## Ba2Pb (Pnma)
r2SCAN+rVV10 results
total magnetic moment per atom: 0.0 μ_B/atom